Computed values

As measured, RbI (rocksalt, Fm-3m) at ambient pressure has a band gap of 6.0 eV (80 K, direct, Γ15(3/2)-Γ1 interband threshold, optical absorption).
Q: What does TPSS give for CsCl-type rubidium iodide (space group Pm3̄m) (1 GPa)?
A: The calculated band gap E_g is 3.84 eV.

Q: What does RPBE give for CuCo₃ intermetallic (space group Cmmm) (using the IrCo₃ cell parameters)?
A: The net magnetization is 1.34 μB/atom.

Q: What does DFT-PBEsol give for Si₅Ge₃Sn₂ (space group R3m) (+1.2% uniaxial strain parallel to [0001])?
A: The electronic density of states near the Fermi level (within about 0.2 eV) is 0.064 states/eV per atom, the energy difference ΔE with respect to the unstrained lattice is 1.346 meV/atom and the stress along the uniaxial loading direction (positive for tension) is 1.584 GPa.

Task: estimate the DFT-PBE result for ScNi₅Al₇ intermetallic (space group Imm2).
Answer: largest single-site spin moment (m_max) 0.000 μ_B

Q: What does PBE+D3(BJ) give for P-copper tungsten sulfide?
A: The lowest q = 0 optical phonon frequency ν_opt (minus sign if imaginary) is 90.89 cm^-1 and the direction-averaged optical dielectric constant is 6.412.

Q: What does DFT-PBE give for HfZrTiN3 (space group P-6m2) (+1% biaxial strain in the (0001) plane)?
A: The volume per atom is 11.4 Å³ per atom.

Q: What does DFT (LDA) give for Pb₂GaSbO₆ (space group P4/mmm) ([110] axis strained by +2.25%, remaining dimensions unchanged)?
A: The calculated lowest direct bandgap is 0.206 eV.

Q: What does DFT-PBEsol give for SmCo₂Al₃ intermetallic (space group P6/mmm) (+1.5% biaxial strain in (0001), no Poisson relaxation)?
A: The mean nearest-neighbour distance is 2.575 Å, the minimum first-shell distance around Co is 2.459 Å and the longest Co bond length in the first coordination shell is 2.459 Å.